Computed values

Compound	Symmetry	Method	Calculated least direct gap [eV]	Calculated band gap with spin-orbit coupling [eV]	Density [g/cm³]	Energy above competing phases [meV/atom]
rhombohedral barium mercury oxide BaHgO₂	R3̄m, #166	hybrid DFT (HSE06)	4.03	3.96	6.42	-226